DFT (PBEsol) predicts that Hf2TiNbN4 (P3m1, no. 156) has an elastic constant C33 of 588.7 GPa, an elastic constant C44 of 121.2 GPa, a Poisson's ratio (Hill average) of 0.265, a longitudinal speed of sound in a polycrystal of 6.875 km/s, a transverse speed of sound in a polycrystal of 3.889 km/s and an elastic Debye temperature of 585.1 K. DFT (PBEsol) predicts that Sc4Ga2N (I4/mmm, no. 139) has an elastic constant C33 of 150.9 GPa, an elastic constant C44 of 11.29 GPa and a Poisson's ratio (Hill average) of 0.334. DFT (PBEsol) predicts that Cd4SSeTe2 (I-42m, no. 121) has an elastic constant C33 of 58.71 GPa, an elastic constant C44 of 20.14 GPa, a Poisson's ratio (Hill average) of 0.360, a longitudinal speed of sound in a polycrystal of 3.467 km/s, a transverse speed of sound in a polycrystal of 1.621 km/s and an elastic Debye temperature of 174.8 K. DFT (PBEsol) gives Hf3In3Al2 (P-62m, no. 189) an elastic constant C33 of 167.7 GPa, an elastic constant C44 of 94.95 GPa, a Poisson's ratio (Hill average) of 0.255, a longitudinal speed of sound in a polycrystal of 4.314 km/s, a transverse speed of sound in a polycrystal of 2.474 km/s and an elastic Debye temperature of 301.1 K. DFT (PBEsol) gives Sc2TiB6 (P6/mmm, no. 191) an elastic constant C33 of 407.0 GPa, an elastic constant C44 of 222.8 GPa, a Poisson's ratio (Hill average) of 0.116, a longitudinal speed of sound in a polycrystal of 11.40 km/s, a transverse speed of sound in a polycrystal of 7.516 km/s and an elastic Debye temperature of 1164 K. DFT (PBEsol) predicts that V2Mo3 (R-3m) has an elastic constant C33 of 338.5 GPa, an elastic constant C44 of 120.7 GPa, a Poisson's ratio (Hill average) of 0.328, a longitudinal speed of sound in a polycrystal of 6.466 km/s, a transverse speed of sound in a polycrystal of 3.272 km/s and an elastic Debye temperature of 449.8 K. DFT (PBEsol) predicts that MgGa2SiN4 (I-42m, no. 121) has an elastic constant C33 of 234.5 GPa, an elastic constant C44 of 158.7 GPa, a Poisson's ratio (Hill average) of 0.266, a longitudinal speed of sound in a polycrystal of 8.317 km/s, a transverse speed of sound in a polycrystal of 4.695 km/s and an elastic Debye temperature of 699.8 K. DFT (PBEsol) gives Rh2CuAl2 (P3m1, no. 156) an elastic constant C33 of 300.0 GPa, an elastic constant C44 of 34.95 GPa, a Drude plasma energy (mean over directions) of 4.272 eV, a Drude plasma energy (in the basal plane) of 4.654 eV, a Drude plasma energy (along c) of 3.383 eV and a resistivity times mean free path, ρλ (mean over directions) of 14.97 10⁻¹⁶ Ω m². DFT (PBEsol) gives Ta5Mo3 (P4/mmm, no. 123) an elastic constant C33 of 360.9 GPa, an elastic constant C44 of 43.94 GPa, a Poisson's ratio (Hill average) of 0.372, a longitudinal speed of sound in a polycrystal of 4.651 km/s, a transverse speed of sound in a polycrystal of 2.098 km/s and an elastic Debye temperature of 276.1 K. vdW-DF-cx predicts that MgAl2GeN4 (I-42m, no. 121) has an elastic constant C33 of 214.5 GPa, an elastic constant C44 of 145.7 GPa, a Poisson's ratio (Hill average) of 0.266, a longitudinal speed of sound in a polycrystal of 8.758 km/s, a transverse speed of sound in a polycrystal of 4.946 km/s and an elastic Debye temperature of 728.9 K. PBEsol+D3(BJ) gives Cs2AlBr5 (P4/mmm, no. 123) an elastic constant C33 of 50.54 GPa, an elastic constant C44 of 11.31 GPa, a Poisson's ratio (Hill average) of 0.264, a longitudinal speed of sound in a polycrystal of 2.712 km/s, a transverse speed of sound in a polycrystal of 1.537 km/s and an elastic Debye temperature of 157.1 K. DFT (PBEsol) predicts that W3Mo3Al2 (R32) has an elastic constant C33 of 410.5 GPa, an elastic constant C44 of 158.4 GPa, a Poisson's ratio (Hill average) of 0.268, a longitudinal speed of sound in a polycrystal of 5.971 km/s, a transverse speed of sound in a polycrystal of 3.363 km/s and an elastic Debye temperature of 451.4 K.